1. hexagonal zirconium monophosphide (P63/mmc), Nb incorporated on the Zr sublattice (NbZr), 1 out of 16: PBEsol substitution energy 1.3 eV
2. Pb4Ge2TeSe5 (C2/m): PBEsol (remark: doubtful: the cell and its end members may not have kept one structure) energy of mixing from Pb2GeTe3 and Pb2GeSe3 in the Immm structure 3.254 meV/atom
3. Rb2VMnF6 (Fm-3m): N12 largest spin moment on one atom 4.418 μB
4. In4Bi3 (R-3), neutral interstitial C atom (C_i), 28 atoms/cell: r2SCAN largest shift of a host atom 0.639 Å